Computed values

At the r2SCAN+D4 level, the (0001) facet of ZrBr (zirconium monobromide) [R-3m, No. 166] (slab: large) shows a ΔE_ads(OOH) with the XC functional of this run of 5.21 eV.